1. FeTaSc (Fmmm): PBE (remark: doubtful: it includes the strain energy of another functional's geometry) energy of formation -0.04 eV/atom
2. ZrSiC2 (P3m1), neutral Zr on the Si site (site 1 of 3), supercell of 36 atoms: PBE0@PBE calculated widest gap near the Fermi level 2.052 eV, calculated gap between filled and empty levels 2.052 eV